Ru$_3$Mo$_4$ (space group I4/mmm) by optPBE-vdW → DOS near E$_F$ (about ±0.2 eV) 1.323 states/eV per atom
HfFe5 (space group F-43m), +2% biaxial strain in the (001) plane, other dimensions held by PBEsol → DOS near E$_F$ (about ±0.2 eV) 0.788 states/eV per atom, spin polarization ratio near the Fermi energy -20.75 %, largest single-site spin moment (m$_{max}$) 2.826 μ_B, magnetocrystalline anisotropy K per atom (K > 0 for an easy axis) -0.015 meV per atom, K$_u$ -0.187 MJ/m³, orbital part of the moment on the most strongly magnetic element 0.049 μ_B
MoV$_2$Ge (space group Ama2) by r2SCAN → DOS near E$_F$ (about ±0.2 eV) 0.557 states/eV per atom
Ga2AlNAs2 (space group P-3m1) by HSE12 → DOS near E$_F$ (about ±0.2 eV) 0.231 states/eV per atom
W$_2$Mo$_2$CrN$_5$ (space group P3m1), uniaxial [0001] strain of -0.75% by r2SCAN → DOS near E$_F$ (about ±0.2 eV) 0.648 states/eV per atom, strain energy per atom 1.229 meV per atom, axial stress under uniaxial loading (tensile positive) -4.924 GPa
InAlPSb (space group P21/m), +2% biaxial strain in the (001) plane, other dimensions held by PBEsol → DOS near E$_F$ (about ±0.2 eV) 0.313 states/eV per atom, strain energy per atom 7.486 meV per atom, average in-plane normal stress (+ tensile, − compressive) 2.510 GPa
Ti$_3$Co$_2$NiSi$_3$ (space group P3m1), lattice parameters set to Hf$_3$Co$_2$NiSi$_3$ values by r2SCAN+rVV10 → DOS near E$_F$ (about ±0.2 eV) 0.444 states/eV per atom
Pb$_4$HgSeTe$_4$ (space group I4mm) by r2SCAN+rVV10 → DOS near E$_F$ (about ±0.2 eV) 0.278 states/eV per atom
Sc4Te3Se (space group Cmmm), +2.4% uniaxial strain along [100] by rVV10 → DOS near E$_F$ (about ±0.2 eV) 0.684 states/eV per atom, strain energy per atom 2.419 meV per atom, axial stress under uniaxial loading (tensile positive) 1.341 GPa
Nb$_2$Ti$_4$Mo$_3$ (space group P$\bar{3}$m1) by MS-B86bl → DOS near E$_F$ (about ±0.2 eV) 1.433 states/eV per atom
TiPt$_4$Cu (space group F$\bar{4}$3m), lattice parameters set to TiCo$_4$Cu values by PBEsol → DOS near E$_F$ (about ±0.2 eV) 0.527 states/eV per atom, G$_{VRH}$ 263.4 GPa, Young's modulus (Voigt–Reuss–Hill average) 719.1 GPa, elastic tensor component C$_{11}$ 1134 GPa, elastic tensor component C$_{12}$ 764.0 GPa, elastic tensor component C$_{44}$ 333.6 GPa
Mn$_2$SbBi (space group R$\bar{3}$m), lattice parameters set to Sc$_2$SbBi values by SOGGA → DOS near E$_F$ (about ±0.2 eV) 0.408 states/eV per atom, Fermi velocity averaged over the Fermi surface 6.982 10⁵ m/s, spin polarization ratio near the Fermi energy 32.16 %, largest single-site spin moment (m$_{max}$) 3.941 μ_B
MnIr$_3$Pd (space group Imm2) by LDA (remark: not the ground state) → DOS near E$_F$ (about ±0.2 eV) 1.155 states/eV per atom, spin polarization ratio near the Fermi energy 6.71 %, largest single-site spin moment (m$_{max}$) 0.999 μ_B
Ni8Cd (space group I4/mmm) by HSE06 → DOS near E$_F$ (about ±0.2 eV) 0.261 states/eV per atom, spin polarization ratio near the Fermi energy -11.91 %, largest single-site spin moment (m$_{max}$) 0.810 μ_B
TaMoAuAl$_5$ (space group Pmm2) by AM05 → DOS near E$_F$ (about ±0.2 eV) 0.307 states/eV per atom
CaCuSb$_2$ (space group P4/nmm) by OFR2 → DOS near E$_F$ (about ±0.2 eV) 0.440 states/eV per atom
Hf$_2$Nb$_2$WC$_5$ (space group R3m), +0.8% equibiaxial strain in (0001) by PBEsol → DOS near E$_F$ (about ±0.2 eV) 0.269 states/eV per atom, strain energy per atom 2.754 meV per atom, average in-plane normal stress (+ tensile, − compressive) 4.715 GPa
VNi$_3$ (space group P6$_3$/mmc) by LDA → DOS near E$_F$ (about ±0.2 eV) 0.845 states/eV per atom, G$_{VRH}$ 112.5 GPa, Young's modulus (Voigt–Reuss–Hill average) 295.4 GPa, elastic tensor component C$_{11}$ 454.5 GPa, elastic tensor component C$_{12}$ 186.4 GPa, elastic tensor component C$_{13}$ 155.8 GPa
Ti$_3$Ir$_3$Ge$_2$Si (space group P$\bar{6}$2m) by PBEsol (remark: doubtful: the average over energy may be far from the value at the Fermi level itself, and can even change the other way) → DOS near E$_F$ (about ±0.2 eV) 0.729 states/eV per atom
TeP$_2$ (space group P$\bar{3}$m1), at a pressure of 1 GPa by TASK → DOS near E$_F$ (about ±0.2 eV) 0.151 states/eV per atom
BaRuAs (space group P4/nmm) by r2SCAN+D3(BJ) → DOS near E$_F$ (about ±0.2 eV) 0.644 states/eV per atom, G$_{VRH}$ 19.42 GPa, Young's modulus (Voigt–Reuss–Hill average) 49.02 GPa, elastic tensor component C$_{11}$ 109.0 GPa, elastic tensor component C$_{12}$ 25.53 GPa, elastic tensor component C$_{13}$ 14.71 GPa
Pd$_7$PbP$_2$ (space group I4/mmm), +2.4% (001) biaxial strain, out-of-plane dimension fixed by PBEsol (remark: doubtful) → DOS near E$_F$ (about ±0.2 eV) 0.474 states/eV per atom
vanadium ditelluride (space group P6$_3$mc), at a pressure of 1 GPa by rev-vdW-DF2+SOC → DOS near E$_F$ (about ±0.2 eV) 0.686 states/eV per atom, largest magnitude of the atomic orbital moment μ$_L$ 0.013 μ_B
CdMoN$_2$ (space group P6$_3$mc), uniaxial [0001] strain of -1% by PBEsol → DOS near E$_F$ (about ±0.2 eV) 0.141 states/eV per atom, strain energy per atom 1.856 meV per atom, axial stress under uniaxial loading (tensile positive) -4.128 GPa
MoReS$_3$Se (space group P3m1), at a pressure of 4 GPa by r2SCAN (remark: doubtful: the average over energy may be far from the value at the Fermi level itself, and can even change the other way) → DOS near E$_F$ (about ±0.2 eV) 0.419 states/eV per atom
Ni3Pb (space group Pm-3m) by PBEsol → DOS near E$_F$ (about ±0.2 eV) 0.712 states/eV per atom, Fermi velocity averaged over the Fermi surface 1.366 10⁵ m/s
Sc2Y2GaP5 (space group R-3m) by r2SCAN → DOS near E$_F$ (about ±0.2 eV) 0.127 states/eV per atom
Sc$_4$BiTe$_3$ (space group Pmmm) by r2SCAN → DOS near E$_F$ (about ±0.2 eV) 0.677 states/eV per atom
stannite-type copper cobalt tin selenide by LDA → DOS near E$_F$ (about ±0.2 eV) 0.604 states/eV per atom, spin polarization ratio near the Fermi energy -62.17 %, largest single-site spin moment (m$_{max}$) 2.016 μ_B
Pt$_5$PbP (space group P4/mmm), -1.2% equibiaxial strain in (110) by rVV10 → DOS near E$_F$ (about ±0.2 eV) 0.363 states/eV per atom
MnCoPd$_2$Ni$_2$ (space group P2/m), uniaxial [010] strain of -1.5% by PBEsol → DOS near E$_F$ (about ±0.2 eV) 1.098 states/eV per atom, spin polarization ratio near the Fermi energy -28.12 %, largest single-site spin moment (m$_{max}$) 3.189 μ_B, strain energy per atom 1.835 meV per atom, axial stress under uniaxial loading (tensile positive) -3.239 GPa
La6InGa (space group P-6m2), at 1 GPa by r2SCAN → DOS near E$_F$ (about ±0.2 eV) 1.151 states/eV per atom